DFT results

r2SCAN + Boltzmann transport with a constant mean free path run on Sn2CuLi2 [I41/amd, no. 141], r2SCAN structure (remark: this method missed its lab check) finished: weak-field ordinary Hall coefficient at 295 K with the magnetic field along the a axis = 6.40 ×10⁻¹⁰ m³/C, low-field ordinary Hall coeff. (295 K, B ∥ c, n-type negative) = 2.27 ×10⁻¹⁰ m³/C, 295 K ordinary Hall coeff. (low field, avg. over directions, − for electrons, + for holes) = 5.02 ×10⁻¹⁰ m³/C
r2SCAN run on diamond (carbon), As_{i} defect, charge +1, 2 unpaired electrons finished: minimum principal value of the onsite force-constant tensor Φ_ii of the arsenic atom = 45.4 eV/Å², on-site force constant of As along the intermediate principal axis = 56.4 eV/Å², maximum principal value of the onsite force-constant tensor Φ_ii of the arsenic atom = 63.2 eV/Å²
LAK on r2SCAN geometries run on amorphous Ga2O3 (a-Ga2O3), O atom (bonded to 3 Ga; 2.32 Å from the defect) at interstitial H (charge +1; as a hydroxyl; nearest metals Ga at 2.3 Å, Ga at 2.4 Å, Ga at 2.5 Å, Ga at 2.7 Å and Ga at 3.1 Å) (remark: such values missed their lab check; a learned potential made the glass) finished: C_Q(¹⁷O) = 5.00 MHz
B2GP-PLYP-D3(BJ)//ωB97X-D3(BJ) run on gas-phase dissociative electron attachment e⁻ + Mo(NtBu)(NMe2) → Mo(NtBu)⁻ + NMe2 (remark: not checked against measurements; spin-contaminated) finished: thermochemical onset at 0 K = 3.05 eV
ωB97X-D3(BJ) run on the reactant complex of the gas-phase abstraction TiBr4 + CH3 → TiBr3 + CH3Br, doublet finished: entropy difference ΔS vs. free reactants (298 K, 1 bar) = -122.0 J/(mol K), Ti–C distance for the extra bond between the two reactants = 2.86 Å, MBO of the extra Ti–C bond between the two reactants = 0.25, Hirshfeld fragment charge (first reactant) = -0.09 e, spin density summed over the first reactant's atoms = 0.20
ωB97X-D3(BJ) run on gaseous WHF4, name: tetrafluorohydridotungsten finished: zero-point vibrational energy = 0.443 eV, lowest harmonic vibrational frequency = 133 1/cm, harmonic wavenumber of the highest-frequency mode = 2164 1/cm
transition-state theory on optB88-vdW//r2SCAN+rVV10 run on a-SiO2 with an OH site density of 4.1 sites/nm², reaction O-H* + Zr(NMe2)4 → O-Zr(NMe2)3* + HNMe2 (Zr(NMe2)4 = tetrakis(dimethylamido)zirconium) at a full inhibitor layer of acetic acid (bound by AcOH + OH* → C2H3O2* + H2O; 3.4 per nm²), less one molecule per cell,, 1.45 nm² cell, gas at 10 Pa (remark: not checked against measurements; one patch of a glass that a learned potential made; the slab has a lower form; with estimated vibrations) finished: Arrhenius activation energy for desorption of the gaseous product at 250 °C = 0.84 eV, log10 of the rate coefficient for desorption of the gaseous product in s⁻¹ at 250 °C = 9.3
harmonic transition-state theory on r2SCAN+rVV10//rev-vdW-DF2 run on reaction Ti(N(CH3)2)2Cl* + Al(CH3)2Cl2* → Ti(N(CH3)2)2(CH3)Cl* + Al(CH3)Cl2* on Al-terminated γ-TiAl(110) (remark: the same calculation in rev-vdW-DF2 missed its lab check on barriers; the energy of spin polarization is rev-vdW-DF2's; the program warned about an electronic state; close to its periodic image, so may depend on the cell's size; only an estimate, as no saddle converged; the slab's lower magnetic state isn't used) finished: common logarithm of the rate constant of the forward reaction in s⁻¹ per site, at 200 °C and unit coverages = -1.6, common logarithm of the rate constant of the forward reaction in s⁻¹ per site, at 300 °C and unit coverages = 0.4, common logarithm of the rate constant of the forward reaction in s⁻¹ per site, at 400 °C and unit coverages = 1.8, log10 of the reverse rate constant in s⁻¹ at 300 °C, per site at unit coverages = 0.4